PET-OMat-S (machine-learned potential) run on PdPt5Ge3 (space group No. 38) (remark: doubtful: the cell and its end members may not have kept one structure) finished: mixing enthalpy with respect to P-62m Pt2Ge and P-62m Pd2Ge = -19.24 meV atom⁻¹